Computed values

| Compound | Symmetry | System | Theory | Result |
|---|---|---|---|---|
| Si$_{2}$CN$_{4}$ | Pc, monoclinic | germanium atom occupying a nitrogen lattice site (3-fold site), 1 in 16 | WC | total spin moment per cell 1 Bohr magnetons; maximum spin magnetic moment on a single atom 0.632 Bohr magnetons |
| Cu3AgGa4O8 | R-3m | - | MACE-MPA-0 (machine-learned potential) | formation energy per atom -1.43 eV per atom |